| Crystal | Space group | Functional | Remark | Resistivity from phonons at 300 K (along c) [μΩ cm] | Electron-phonon coupling constant λ |
|---|---|---|---|---|---|
| sodium fluoride Na2F | P-3m1, No. 164 | GGA-PBEsol | doubtful | 197.8 | 0.126 |